Within r2SCAN, of the electrons alone, at long wavelengths, CsN₃ (space group C2/m) is found to have a refractive index (RI) of 1.620 and a birefringence Δn of 0.354.
Within r2SCAN, of the electrons alone, at long wavelengths, BiNaO₂ (space group C2/c) is found to have a refractive index (RI) of 2.181 and a birefringence Δn of 0.243.
In the lab, Bi2O3 (P21/c) shows a refractive index of 2.45 (at 589 nm). Within r2SCAN, of the electrons alone, at long wavelengths, Bi₂O₃ (space group C2/m) is found to have a refractive index (RI) of 2.567 and a birefringence Δn of 0.373.
Within PBEsol, of the electrons alone, monoclinic NbAlO₄ (space group C2/m) is found to have a refractive index (RI) of 2.048 and a birefringence Δn of 0.142.
CsBrF₆ (space group R3̄) was studied in r2SCAN, of the electrons alone, at long wavelengths, where its refractive index (RI) equals 1.541 and its birefringence Δn equals 0.019.
In experiments on KBO2 (R-3c), the refractive index is 1.45 (at 589 nm, least principal value). KBO₂ (space group R3̄c) was studied in r2SCAN, of the electrons alone, at long wavelengths, where its refractive index (RI) equals 1.524 and its birefringence Δn equals 0.103.
Within r2SCAN, of the electrons alone, at long wavelengths, Bi₂LaKO₆ (space group R3) is found to have a refractive index (RI) of 2.703 and a birefringence Δn of 0.164.
LiTaF6 (space group R-3) was studied in r2SCAN, of the electrons alone, at long wavelengths, where its refractive index (RI) equals 1.457 and its birefringence Δn equals 0.001.
Within r2SCAN, of the electrons alone, Na2(NO2)(NO3) (space group P1) is found to have a refractive index (RI) of 1.451 and a birefringence Δn of 0.186.
Mo3Te2O15 (space group Cc) was studied in r2SCAN, of the electrons alone, at long wavelengths, where its refractive index (RI) equals 2.346 and its birefringence Δn equals 0.197.
Within r2SCAN, of the electrons alone, at long wavelengths, TaMg₂N₃ (space group Cmc2₁) is found to have a refractive index (RI) of 2.212 and a birefringence Δn of 0.083.
Within r2SCAN, of the electrons alone, at long wavelengths, SnBaNa₂S₄ (space group I4̄2d) is found to have a refractive index (RI) of 2.120 and a birefringence Δn of 0.117.
Within r2SCAN, of the electrons alone, at long wavelengths, TaCsO₃ (space group R3m) is found to have a refractive index (RI) of 2.110 and a birefringence Δn of 0.133.
LiBF4 (space group C2221) was studied in r2SCAN, of the electrons alone, at long wavelengths, where its refractive index (RI) equals 1.279 and its birefringence Δn equals 0.001.
K₂O₂ (space group P6̄2m) was studied in r2SCAN, of the electrons alone, at long wavelengths, where its refractive index (RI) equals 1.568 and its birefringence Δn equals 0.079.
Within r2SCAN, of the electrons alone, at long wavelengths, AlLiF₄ (space group Cccm) is found to have a refractive index (RI) of 1.332 and a birefringence Δn of 0.014.